Computed values

amorphous InGaZnO4 (cooled at 270 K/ps), mean spectrum of 8 random O atoms, defect-free, quenched sample 2, 1 eV broadening, energy scale calibrated to ZnO's measured peak / r2SCAN with half a core hole (remark: such values missed their lab check; a learned potential made the glass) / leading-edge position of the O K-edge XAS at σ_abs = 0.25 Mb 531.67 eV / normalized first moment of the O K-edge XAS spectrum over 528–548 eV 538.83 eV / location of the 1st of 2 maxima in the O K-edge absorption cross-section 535.3 eV / energy of the 2nd of 2 peaks in the O K-edge XANES 538.1 eV